compound  space group  method  result  observed
lanthanum cobalt silicide LaCoSi₂  Cmcm  r2SCAN  density 5.87 g/cm³; energy above competing phases 26 meV/atom; cohesive energy 5.18 eV/atom; states at Fermi level 0.48 per eV per atom  -
Ti6O7N3  Cm  r2SCAN  density 4.04 g/cm³; energy above competing phases 14 meV/atom; cohesive energy 6.69 eV/atom; states at Fermi level 0.21 per eV per atom  -
Pd2PtB  Pnma  r2SCAN  density 12.69 g/cm³; energy above competing phases 62 meV/atom; cohesive energy 5.25 eV/atom; states at Fermi level 0.32 per eV per atom  -
Ba₁₃LaAcSn₁₃O₄₂  P1  B3LYP  density 6.97 g/cm³; energy above competing phases 11 meV/atom  -
lithium molybdenum oxide LiMoO₃  P-1  r²SCAN+rVV10  density 4.81 g/cm³; energy above competing phases 51 meV/atom; cohesive energy 5.46 eV/atom  -
cesium lanthanum silver selenide CsLa₂AgSe₄  R3m  r²SCAN+rVV10  density 5.41 g/cm³; energy above competing phases 58 meV/atom; cohesive energy 4.67 eV/atom  -
lanthanum copper tin sulfide La₃CuSnS₇  P6₃  r2SCAN  density 4.81 g/cm³; energy above competing phases -34 meV/atom; cohesive energy 5.08 eV/atom  density 4.922 g/cm³ (hexagonal, calculated from X-ray cell)
magnesium zinc nitride MgZn₂N₂  P-3m1  PBEsol  density 5.63 g/cm³  -
(COS)(CO₂)₇  P2₁  r²SCAN+rVV10  density 1.74 g/cm³; energy above competing phases 26 meV/atom; cohesive energy 5.75 eV/atom  -
Zr₈Ga₃Ge₁₁AsTe  Amm2  r2SCAN  density 7.17 g/cm³; energy above competing phases 23 meV/atom; cohesive energy 4.93 eV/atom; states at Fermi level 0.27 per eV per atom  -
Ag4SnGe3P4H12I8Br4  P1  HSE06  density 3.62 g/cm³; energy above competing phases 1 meV/atom  -
niobium telluride Nb₂Te  P4/nmm  r²SCAN+D4  density 7.96 g/cm³; energy above competing phases 5 meV/atom; states at Fermi level 0.75 per eV per atom  -
La-Ni-Rh compound LaNi₂Rh₃  P6/mmm  r2SCAN  density 9.78 g/cm³; energy above competing phases 6 meV/atom; cohesive energy 5.29 eV/atom; states at Fermi level 0.94 per eV per atom  -
cobalt platinum hydride CoPtH  P4/mmm  r2SCAN  density 14.38 g/cm³; energy above competing phases 129 meV/atom; cohesive energy 4.21 eV/atom; states at Fermi level 0.15 per eV per atom  -
CsYAu4  P6/mmm  r2SCAN  density 9.91 g/cm³; energy above competing phases 35 meV/atom; cohesive energy 3.68 eV/atom; states at Fermi level 0.26 per eV per atom  -
sodium tantalum telluride NaTaTe₂  P6₃/mmc  r²SCAN+rVV10  density 7.67 g/cm³; energy above competing phases 66 meV/atom; cohesive energy 4.23 eV/atom  -
Zr₂MoSi₄As₂  I4/mmm  r2SCAN  density 5.78 g/cm³; energy above competing phases 173 meV/atom; cohesive energy 5.18 eV/atom; states at Fermi level 0.29 per eV per atom  -
NiWTe4  P21/m  r²SCAN+rVV10  density 8.30 g/cm³; energy above competing phases 56 meV/atom; cohesive energy 4.01 eV/atom; states at Fermi level 0.52 per eV per atom  -
potassium molybdenum oxide K₂MoO₄  Fd-3m  r2SCAN  density 3.24 g/cm³; energy above competing phases 40 meV/atom; cohesive energy 4.91 eV/atom  K2MoO4 (monoclinic, C2/m): density 3.105 g/cm³ (X-ray powder diffraction)
indium aluminum nitride In₂Al₅N₄  R3m  r2SCAN  density 4.52 g/cm³; cohesive energy 4.87 eV/atom; states at Fermi level 0.11 per eV per atom  -
Ba₃Ga₃Sn₂SbO₁₄  P321  r2SCAN  density 5.64 g/cm³; energy above competing phases 77 meV/atom; cohesive energy 4.96 eV/atom  -
half-Heusler ScPdSb  F-43m  r2SCAN  density 7.11 g/cm³; energy above competing phases -202 meV/atom; cohesive energy 4.70 eV/atom  -
MgAl6SiAs8  Pmn21  r2SCAN  density 3.67 g/cm³; energy above competing phases 15 meV/atom; cohesive energy 3.74 eV/atom  -
HfB₂O₅  Pbcn  r2SCAN  density 5.05 g/cm³; energy above competing phases 52 meV/atom; cohesive energy 7.11 eV/atom  -